| Formula | Symmetry | Case | Theory | Remark | Result |
|---|---|---|---|---|---|
| Cd2Al2Se3Te2 | P-3m1 | on the lattice of Mg2Al2Se3Te2 | HSE06+D3 | - | mean distance to the nearest neighbour 2.524 Å; mean distance from the Cd site to its 6 nearest neighbours 2.788 Å |
| AuZnAl4 | I41/amd, no. 141 | - | PBEsol | without LO-TO splitting | top optical phonon 339 cm⁻¹ |
| Sr2P | Pnnm | - | HSE06 | - | density of states within about 0.2 eV of the Fermi level 0.721 states/eV per atom |
| LaZnAl | Imm2, no. 44 | - | HSE06 | - | calculated band gap 0.00 eV |
| MnRhPtSn | F-43m | - | r²SCAN-L | - | net moment 1.11 μB per atom |
| SrMgInZn | R3m, no. 160 | - | PBEsol | - | density of states within about 0.2 eV of the Fermi level 0.570 states/eV per atom; mean Fermi velocity 5.021 10⁵ m/s; shear modulus (Hill average) 19.55 GPa; Young's modulus (Hill average) 49.48 GPa; elastic constant C11 70.50 GPa; elastic constant C12 23.96 GPa |
| AlN | F-43m, no. 216 | -1.5% uniaxial strain parallel to [111] | MACE-MPA-0 (machine-learned potential) | - | energy relative to the unstrained cell 3.013 meV/atom; uniaxial stress, positive in tension -6.055 GPa |
| W3VGeSi7 | P4mm, no. 99 | - | rVV10 | - | energy of formation -0.17 eV per atom |
| cubic perovskite CsMgCl3 | Pm-3m | at 2 GPa | PBEsol | - | lowest optical phonon at the zone centre (negative if imaginary) 89.16 cm⁻¹; mean electronic relative permittivity 3.174; long-wavelength refractive index (mean over directions) 1.782; birefringence (extraordinary less ordinary index) 0.000 |
| MoWTe4 | P-3m1, no. 164 | m/n superlattice, m = 2, n = 2 | HSE12s | - | calculated band gap 1.07 eV |
| KMnTe2 | I-4m2, no. 119 | - | PBEsol | - | volume 31.3 Å³ per atom |
| La2O2Se | P-3m1, no. 164 | - | PBEsol | without LO-TO splitting | top optical phonon 387 cm⁻¹ |